Computed values

1. CaY2O4 in Pnma, (001) surface: r²SCAN E_vac − E_VBM 6.03 eV
2. CuAlSnSe₄ in I4̄, (100) facet: r²SCAN E_vac − E_VBM 5.65 eV
3. Ca₃SbBO₃ in P6₃/mmc, (112̄8) facet: r²SCAN E_vac − E_VBM 3.67 eV
4. Li₄SrN₂ in I4₁/amd, (001) facet: r²SCAN E_vac − E_VBM 3.24 eV
5. Sr24Hf5ZrO36 in P-3, (11-20) surface: r²SCAN E_vac − E_VBM 4.08 eV
6. YSe₂ in Immm, (011) facet: r²SCAN+rVV10 E_vac − E_VBM 5.81 eV
7. NaBi4Cu3W8O32 in P-1, (013) surface: r²SCAN E_vac − E_VBM 5.57 eV
8. TlCu2O2 in Imma, (110) surface: r²SCAN E_vac − E_VBM 4.53 eV
9. Mg₃MnO₄ in I4/mmm, (100) facet: r²SCAN+U E_vac − E_VBM 3.63 eV
10. Sb₂Te₂S in R3̄m, (0001) facet: r²SCAN+D4 E_vac − E_VBM 5.00 eV
11. Zn₅O₂(AsO₄)₂ in P1̄, (110) facet: r²SCAN+U E_vac − E_VBM 6.87 eV
12. PbZrO₄ in P2/c, (010) facet: r²SCAN+rVV10 E_vac − E_VBM 7.28 eV
13. In₅As₃S₃ in Cm, (010) facet: r²SCAN E_vac − E_VBM 5.93 eV
14. C₄H₄N₂S₂ in P2₁/c, (102) facet: r²SCAN+rVV10 E_vac − E_VBM 5.85 eV
15. BeIn₂Se₄ in I4̄, (100) facet: r²SCAN+rVV10 E_vac − E_VBM 6.06 eV
16. Ba₂BiInSe₅ in Cmc2₁, (010) facet: r²SCAN+rVV10 E_vac − E_VBM 5.53 eV